First-principles data

Q: What does HSE06+SOC give for the Si0.21875Ge0.75Sn0.03125/Ge heterojunction, (001) orientation, at the in-plane lattice constant of Ge?
A: The conduction band lineup (Ge measured from Si0.21875Ge0.75Sn0.03125) is -0.005 eV, the valence band lineup (Si0.21875Ge0.75Sn0.03125 measured from Ge) is -0.117 eV, the theoretical band gap Eg of Si0.21875Ge0.75Sn0.03125 is 0.838 eV and the theoretical band gap Eg of Ge is 0.716 eV.

Task: estimate the HSE06+SOC result for the GaN/InGaN (In content 12.5%) heterojunction, (10−10) orientation, at the in-plane lattice constant of GaN.
Answer: conduction band lineup (In0.125Ga0.875N measured from GaN) -0.308 eV, theoretical band gap Eg of GaN 3.222 eV and theoretical band gap Eg of In0.125Ga0.875N 2.769 eV

Task: estimate the a dielectric-dependent hybrid+SOC result for the BiAl0.75Sc0.25O3/LaAl0.25Sc0.75O3 heterojunction, (001) orientation, at the in-plane lattice constant of SrTiO3 (remark: this method failed a lab check: barrier for electrons).
Answer: conduction band lineup (LaAl0.25Sc0.75O3 measured from BiAl0.75Sc0.25O3) 2.430 eV

Q: What does HSE06+SOC give for the InGaP (In content 6.25%)/InAlP (In content 6.25%) heterojunction, (001) orientation, at the in-plane lattice constant of GaP?
A: The conduction band lineup (In0.0625Al0.9375P measured from In0.0625Ga0.9375P) is -0.542 eV, the valence band lineup (In0.0625Ga0.9375P measured from In0.0625Al0.9375P) is 0.531 eV, the theoretical band gap Eg of In0.0625Ga0.9375P is 2.161 eV and the theoretical band gap Eg of In0.0625Al0.9375P is 2.150 eV.

Task: estimate the HSE06+SOC result for the HgZnSe (Hg content 31.25%)/Cd0.8125Mg0.1875S0.8125Te0.1875 heterojunction, (001) orientation, at the in-plane lattice constant of InP.
Answer: conduction band lineup (Cd0.8125Mg0.1875S0.8125Te0.1875 measured from Hg0.3125Zn0.6875Se) 0.314 eV, valence band lineup (Hg0.3125Zn0.6875Se measured from Cd0.8125Mg0.1875S0.8125Te0.1875) 0.328 eV, theoretical band gap Eg of Hg0.3125Zn0.6875Se 1.212 eV and theoretical band gap Eg of Cd0.8125Mg0.1875S0.8125Te0.1875 1.854 eV

Q: What does a dielectric-dependent hybrid+SOC give for Sr0.5Pb0.5TiO3/BiAl0.25Sc0.75O3 on BiAl0.25Sc0.75O3(001) (remark: this method failed a lab check: barrier for electrons)?
A: The conduction band lineup (BiAl0.25Sc0.75O3 measured from Sr0.5Pb0.5TiO3) is 0.466 eV.